First-principles data

crystal & case & theory & remark & ΔG_RC relative to isolated reactants (T = 25 °C) [kJ mol⁻¹] & Gibbs free energy of the first transition state (Si-O bond formation and H transfer) relative to the separated reactants at 25 °C [kJ mol⁻¹] & Gibbs free energy at 25 °C of adduct intermediate Int1 referenced to the infinitely separated reactants [kJ mol⁻¹] & G(INT2, adduct) − G(separated reactants) at 25 °C [kJ mol⁻¹] & relative free energy of the third TS with respect to the separated reactants, Si-O forms, Si-Si breaks, O-O breaks and H transfers, 25 °C [kJ mol⁻¹] & Gibbs free energy of the product complex relative to the separated reactants at 25 °C [kJ mol⁻¹] \\
\hline
aqueous peracetic acid oxidizing the Si-Si bond of the SiGe model cluster Si(OH)₃-Si(SiH₃)(GeH₃)₂ & 3 further explicit waters, etchant at 1 mol/L, multistep oxidation & ωB97M-V/SMD//B3LYP-D4 & this method missed its lab check & 12.8 & 70.6 & 63.8 & 40.5 & 67.8 & -510.6 \\